First-principles data

* beta-HfMo2O8: HSE calculated electronic band gap 4.37 eV
* K3LiAu8 (R3m): r²SCAN volume 21.6 Å^3/atom
* K2AsTe3 (P2_1/c): r²SCAN+rVV10 bulk modulus K 13 GPa
* K2Fe4O7 (P-31m): HSE (remark: without scattering by spins) lattice thermal conductivity κa at 300 K (Boltzmann transport, HSE06 hybrid functional) 3.86 W m⁻¹ K⁻¹, lattice contribution to the thermal conductivity along b at 300 K (Boltzmann transport, HSE06 hybrid functional) 3.86 W m⁻¹ K⁻¹, phonon thermal conductivity along c at 300 K from Boltzmann transport calculations with the HSE06 hybrid functional 2.98 W m⁻¹ K⁻¹, κL,avg (300 K, isotopically pure, BTE, HSE06) 3.58 W m⁻¹ K⁻¹, lattice contribution to the thermal conductivity at 300 K, maximum over all directions (Boltzmann transport, HSE06) 3.86 W m⁻¹ K⁻¹
* MgB2O4 (Pbcn), temperature: 300: HSE phonon thermal conductivity along c at 300 K from Boltzmann transport calculations with the HSE06 hybrid functional 4.22 W m⁻¹ K⁻¹
* BaSr4O5 (C2/m): PBE0 enthalpy of formation -2.73 eV/atom
* ilmenite-type TiSnO3 (R-3): r²SCAN+rVV10 phonon mean free path at which the normalized cumulative κL reaches 0.5 (BTE with r2SCAN, T = 300 K) 151.7 nm, Tr(κL)/3 of the isotopically pure material at 300 K (BTE, r2SCAN functional) 10.76 W m⁻¹ K⁻¹, four-phonon scattering fraction for heat-carrying modes at 300 K from the Boltzmann transport equation with r2SCAN 5.9 %, increase in lattice thermal conductivity on isotopic purification at 300 K (dispersion-corrected r2SCAN) 1.2 %
* La2ZnBi4 (P-4m2): GGA-PBEsol logarithmic average phonon frequency ω_log with spin-orbit coupling 8.6 meV, λep⟨(ħω)²⟩ including spin–orbit effects 38 meV²